| Compound | Case | Theory | Remark | XPS chemical shift of Hf 4f7/2 from the substrate component [eV] |
|---|---|---|---|---|
| bare monoclinic HfO2(001) | surface Hf atom (bonded to 6 O, and to O of the adsorbate; 1.1 Å below the adsorbate-free surface's top heavy atom) beside reacted HCOOH (split into CHO2 (on Hf) and H (on O)), coverage 0.95 per nm² | HSE06 ΔSCF on r²SCAN+rVV10 geometries | its lab check passed, but had no case like this; the surface is metastable, as it has a lower form; other products may be lower; less sure for a transition metal in a compound | 0.31 |